{"formula": "fcc Al(100) roughened by a half-monolayer strip of its own atoms between two straight steps", "case": "steps about 14.1 Å apart, 80 Å² surface cell", "xc": "r2SCAN + Boltzmann transport", "remark": "this method missed its lab check", "drift-momentum loss fraction 1 − p on electron scattering (specular = 0)": 0.356, "surface-scattering contribution to the resistivity–thickness product per surface, thick-film limit, averaged over current directions [μΩ cm nm]": 4.03, "surface-scattering resistivity × thickness per surface of a thick film, for transport along the steps in the [011] direction [μΩ cm nm]": 3.04, "Δρ·d per surface (thick-film limit, current along [01-1], across the steps) [μΩ cm nm]": 5.02}
{"formula": "bimolecular gas-phase exchange SiH3N(CH3)2 + BH3 → SiH4 + BH2N(CH3)2", "xc": "ωB97M-V//ωB97X-D3(BJ)", "remark": "not checked against measurements", "enthalpy of reaction at 298 K [kJ mol⁻¹]": -123.4, "ΔG_rxn (100 °C, 1 bar) [kJ mol⁻¹]": -115.7, "ΔG_rxn (200 °C, 1 bar) [kJ mol⁻¹]": -113.6, "ΔG_rxn (300 °C, 1 bar) [kJ mol⁻¹]": -111.5, "ΔG_rxn (400 °C, 1 bar) [kJ mol⁻¹]": -109.3}
{"formula": "O-site F dopant in amorphous InGaZnO (In/Ga/Zn = 1/1/4)", "case": "at an O site originally bonded to Ga at 1.84 Å, Ga at 1.88 Å, Zn at 2.02 Å, Zn at 2.25 Å, Fermi level at the conduction band minimum, against ½F2 and ½O2", "xc": "r2SCAN meta-GGA", "remark": "a learned potential made the glass; not checked against measurements; one site in one model; includes a lasting rearrangement of the glass", "formation energy at charge +1 [eV]": -1.18}
{"formula": "In-Zn-O in the amorphous phase (In:Zn at. ratio 1:3)", "case": "Zn atom (neighbours O at 1.91, 1.92 and 2.00 Å; nearest metal Zn at 3.00 Å; 2.01 Å from the defect) at an O vacancy (charge +1; the missing O was bonded to 1 In and 3 Zn; nearest metals Zn at 1.9 Å, Zn at 2.0 Å, Zn at 2.4 Å, In at 2.6 Å and Zn at 3.1 Å)", "xc": "r2SCAN meta-GGA", "remark": "not checked against measurements; a learned potential made the glass; it may ionize in a larger cell; the isotropic part lacks core polarization; this form is never the stable one in HSE06", "isotropic ⁶⁷Zn hyperfine coupling constant [MHz]": 128, "⁶⁷Zn hyperfine tensor eigenvalue closest to zero [MHz]": 121, "⁶⁷Zn HFC tensor principal value of intermediate magnitude [MHz]": 124, "⁶⁷Zn hyperfine principal value (largest in magnitude) [MHz]": 141}
{"formula": "polar orthorhombic (Pca21) Hf0.5Zr0.5O2 with Al on 6.25% of the cation sites and compensating vacancies on 1.56% of the O sites", "case": "(001) film at -3% biaxial strain, one quasi-random Hf15Zr15Al2O63 cell", "xc": "r2SCAN+rVV10", "remark": "not checked against measurements", "calculated bandgap energy (counting any defect levels) [eV]": 4.17}
{"formula": "α-quartz silica", "sg": "P3221, trigonal", "case": "C-vacancy pair (C_Si–V_Si), charge 0", "xc": "r2SCAN meta-GGA", "remark": "such values missed their lab check", "initial-state O 1s BE shift vs. pristine bulk (one atom, 3.4 Å from defect center) [eV]": 0.64, "initial-state O 1s BE shift vs. pristine bulk (one atom at 3.6 Å from the defect center, lower-valued of 2 distinct environments there) [eV]": 0.11, "initial-state O 1s core-level binding energy shift relative to the pristine crystal for an atom 3.6 Å from the defect center (higher value of 2 inequivalent site types at that distance) [eV]": 0.87, "initial-state O 1s BE shift vs. pristine bulk (one atom, 3.7 Å from defect center) [eV]": 0.08, "initial-state O 1s BE shift vs. pristine bulk (one atom, 3.8 Å from defect center) [eV]": 0.69, "initial-state O 1s BE shift vs. pristine bulk (one atom, 3.9 Å from defect center) [eV]": -0.28}
{"formula": "molybdenum", "sg": "Im-3m, cubic", "case": "in tension along [111], other stresses relaxed", "xc": "r2SCAN meta-GGA", "remark": "not checked against measurements; in r2SCAN an instability sets in before the peak", "critical engineering strain εc at peak tensile stress [%]": 25}
{"formula": "the aqueous cleavage of the Si-O bond of Si(OSiH3)2F-OSiH3 (a cluster model of SiO2) by H3PO4 with H3O⁺", "case": "3 further explicit waters, etchant at 1 mol/L, its parts already together, associative path", "xc": "PBE0-D3(BJ)/SMD//B3LYP-D4", "remark": "this method missed its lab check", "ΔG‡ at 25 °C (maximum rise in G from the reactants or any prior minimum) [kJ mol⁻¹]": 61.5, "log10 of the reaction rate per bond in 1/s from the Eyring equation at 25 °C with the preassociated etchant complex at 1 M": 2.0}
{"formula": "aluminum- and fluorine-doped tetragonal ZrO2 (space group P42/nmc) with Al on 12.5% of the cation sites and F on 6.25% of the anion sites", "case": "stress-free, one quasi-random Zr28Al4O60F4 cell", "xc": "r2SCAN+rVV10", "remark": "not checked against measurements; the tetragonal cell is distorted, and is tetragonal only on average", "direction-averaged optical permittivity": 4.73}
{"formula": "isolated H⁰–Rh⁰ atom pair", "case": "lowest electronic state found, relative to the separate atoms", "xc": "scalar-relativistic MP2", "remark": "not checked against measurements", "interaction energy at a separation of 0.05 Å [eV]": 8504.0, "interaction energy at a separation of 0.07 Å [eV]": 5315.6, "interaction energy at a separation of 0.1 Å [eV]": 3100.0, "interaction energy at a separation of 0.125 Å [eV]": 2143.6, "interaction energy at a separation of 0.15 Å [eV]": 1554.0, "interaction energy at a separation of 0.2 Å [eV]": 909.9}
{"formula": "polar orthorhombic (Pca21) Hf0.5Zr0.5O2 with Ga on 6.25% of the cation sites and compensating vacancies on 1.56% of the O sites", "case": "clamped to the polar phase's (001) plane at -1% biaxial strain, in its own lowest orientation, one quasi-random Hf15Zr15Ga2O63 cell", "xc": "DFT-LDA", "remark": "not checked against measurements", "short lattice constant of the pseudocubic cell [angstrom]": 4.936, "median of the three pseudocubic lattice parameters [angstrom]": 5.046, "max(apc, bpc, cpc) [angstrom]": 5.133}
{"formula": "gaseous In(NEt2)", "xc": "ωB97M-V//PBE0-D3(BJ)", "ground-state 2S+1": 1}
{"formula": "zinc-blende aluminum phosphide", "sg": "F-43m, cubic", "case": "interstitial O, with the pure elements as reservoirs", "xc": "rev-vdW-DF2 with HSE06 band edges", "remark": "a lower state may be missing; not checked against measurements", "formation energy for EF in the middle of the band gap [eV]": -1.93, "q minimizing the formation energy E_f(q) at EF = Eg/2 above the VBM [e]": 0.00}
{"formula": "CsRh2As2", "sg": "I4/mmm, tetragonal", "case": "r2SCAN structure", "xc": "r2SCAN + spin-orbit coupling + Boltzmann transport with a constant mean free path", "remark": "the same calculation in r2SCAN missed its lab check; so anisotropic that a polycrystal's value can lie far from the mean", "initial slope dρ_H/dB of the ordinary Hall resistivity for B ∥ a at 295 K (negative if electron-like) [×10⁻¹⁰ m³/C]": -7.62, "RH (ordinary, B → 0, B ∥ c, T = 295 K, negative if electron-like) [×10⁻¹⁰ m³/C]": -9.01, "ordinary Hall effect (OHE) coefficient averaged over orientations at 295 K (weak field, negative for electrons) [×10⁻¹⁰ m³/C]": -8.09}
{"formula": "HfPtSi", "sg": "Pnma, orthorhombic", "case": "r2SCAN structure, axes b < a < c", "xc": "PBEsol + Boltzmann transport with a constant mean free path", "remark": "not checked against measurements", "[ρ(B) − ρ(0)]/ρ(0) (orbital, B ⊥ J, mean of three axes, Bλ = 100 T nm) [%]": 5.3, "[ρ(B) − ρ(0)]/ρ(0) (orbital, B ⊥ J, mean of three axes, Bλ = 1000 T nm) [%]": 160, "orbital LMR at B × MFP = 100 T nm (mean of three axes) [%]": 1.4, "orbital LMR at B × MFP = 1000 T nm (mean of three axes) [%]": 18}
{"formula": "amorphous InGaZnO4 with a surface OH density of 6.9 nm⁻²", "case": "Al atom (in C2H6Al; bonded to 2 C, and to 2 O of the surface) of reacted AlMe3 (split into C2H6Al (on O) and CH3 (on Ga)), coverage 0.86 per nm²", "xc": "r2SCAN on r2SCAN+rVV10 geometries", "remark": "one small patch, and a learned potential made the glass; the surface is metastable, as it has a lower form; other products may be lower", "atoms-in-molecules (AIM) charge on Al in the ground state [e]": 2.37, "final-state Bader charge of Al, including the core-hole charge [e]": 2.59, "increase in the adsorbate's Bader electron population with the core hole (an overestimate of the charge transfer)": 0.27}
{"formula": "hydrogenated a-SiCN containing 39 atom % H (Si36N22C28H54 supercell)", "case": "one N2 molecule, at one cell's bottleneck, in a ring of 12 Si, 5 C and 7 N atoms, centred 1.42 Å from the nearest atom of the undisturbed glass, closest contact N to H 2.06 Å", "xc": "r2SCAN+rVV10", "remark": "not checked against measurements; the glass is a bond-switching model", "permeation energy barrier ΔE_perm (top of the easiest pathway through the glass, with the free gas as zero) [eV]": 1.44, "diffusion barrier (highest point on the lowest-barrier path through the glass, relative to the lowest-energy site) [eV]": 1.74, "zero-point energy correction to the permeation barrier [eV]": 0.06}
{"formula": "isolated F⁰–Sn⁰ atom pair", "case": "lowest electronic state found, relative to the separate atoms", "xc": "scalar-relativistic r2SCAN", "remark": "not checked against measurements", "interaction energy at a separation of 0.2 Å [eV]": 8314.3, "interaction energy at a separation of 0.25 Å [eV]": 5119.1, "interaction energy at a separation of 0.3 Å [eV]": 3360.6, "interaction energy at a separation of 0.35 Å [eV]": 2335.3, "interaction energy at a separation of 0.4 Å [eV]": 1683.4, "interaction energy at a separation of 0.45 Å [eV]": 1226.9}
{"formula": "In-Ga-O in the amorphous phase (In:Ga at. ratio 2:1)", "case": "48 In atoms, defect-free, quenched sample 2", "xc": "r2SCAN meta-GGA", "remark": "not checked against measurements; a learned potential made the glass", "In 1s XPS binding energy shift from the all-In average (initial-state approximation, mean of the 3 sites coordinated to 4 O) [eV]": 0.27, "In 1s XPS binding energy shift from the all-In average (initial-state approximation, mean of the 11 sites coordinated to 5 O) [eV]": 0.09, "In 1s XPS binding energy shift from the all-In average (initial-state approximation, mean of the 30 sites coordinated to 6 O) [eV]": -0.07, "In 1s XPS binding energy shift from the all-In average (initial-state approximation, mean of the 4 sites coordinated to 7 O) [eV]": 0.08}
{"formula": "adsorbed cyclo[C(CH(CH3)2)CHCH2C(CH3)CHCH] on the Ru(0001) surface", "xc": "rev-vdW-DF2", "remark": "this method missed its lab check", "E_f (vs. CH4(g), H2(g)) [eV]": 5.94}
{"formula": "rock-salt magnesium oxide", "case": "Bi-for-Mg substitution, charge +1, no free-carrier scattering, 1e20 defects/cm³", "xc": "r2SCAN + T-matrix and Boltzmann transport", "remark": "this method missed its lab check on dopants that give free carriers; the defect's scattering is probably a little low", "drop in κ_lat at room temperature [%]": 39, "added lattice thermal resistivity Δ(1/κL) at room temperature [m K/kW]": 12}
{"formula": "Ga-Zn-O in the amorphous phase (Ga:Zn at. ratio 1:2)", "case": "H atom (neighbours Ga at 1.54 Å (which has 3 O); nearest O at 2.71 and 2.90 Å) at an O vacancy holding one H (charge +1; as H on metal; the missing O was bonded to 2 Ga and 2 Zn; nearest metals Ga at 1.7 Å, Zn at 2.5 Å, Zn at 2.7 Å, Zn at 3.4 Å and Ga at 3.6 Å)", "xc": "r2SCAN meta-GGA", "remark": "such values missed their lab check, which had only other elements; a learned potential made the glass; includes a lasting rearrangement of the glass", "²H C_Q [MHz]": 0.083, "quadrupolar asymmetry": 0.05}
{"formula": "aqueous cleavage of the Si-O bond of Si(OH)-O at a corner of the prism Si6O9, on the edge between its two triangles, whose other corners bear H (a cluster model of SiO2) by OH⁻", "case": "3 further explicit waters, etchant at 1 mol/L, associative path", "xc": "PBE0-D3(BJ)/SMD//B3LYP-D4", "remark": "this method missed its lab check; the change with temperature is unreliable", "log10 of the per-bond transition state theory rate in s⁻¹ at 80 °C in 1 M etchant": 2.3}
{"formula": "bimolecular gas-phase exchange MoOCl4 + SiH(CH3)3 → MoH(O)Cl3 + SiCl(CH3)3", "xc": "ωB97M-V//ωB97X-D3(BJ)", "remark": "not checked against measurements", "298 K activation enthalpy for the singlet channel measured from the separated-reactant asymptote [kJ mol⁻¹]": 41.8}